Computed values

Compound  System  Theory  Remark  Theoretical mean energy of the minority-spin Re d level in the gap (above the valence band edge) [eV]  Theoretical bottom of the minority-spin Re d level in the gap (above the valence band edge) [eV]  Theoretical top of the minority-spin Re d level in the gap (above the valence band edge) [eV]  Filling of the minority-spin Re d level in the gap [%]  Share on Re of the minority-spin Re d level in the gap [%]
β-Ga2O3 (C2/m) with Re on 8.33% of the Ga sites (3.2×10²¹ cm⁻³)  periodic array of neutral dopants, site beside 6 O, at the undoped r2SCAN lattice, no spin-orbit coupling  TASK on r2SCAN geometries  not checked against measurements  4.28  4.11  4.39  99  84